LAK on r²SCAN geometries gives an O atom (bonded to 1 In, 1 Ga and 1 Zn; 3.18 Å from the defect) at interstitial H (charge +1; as a hydroxyl; nearest metals Zn at 2.5 Å, Ga at 2.6 Å, In at 2.6 Å, Zn at 2.9 Å and In at 3.1 Å) in a-InGaZnO₄ obtained at a quenching rate of 270 K ps⁻¹ (remark: such values missed their lab check; a learned potential made the glass) a ¹⁷O quadrupole coupling C_Q (eQV_zz/h) of 4.86 MHz.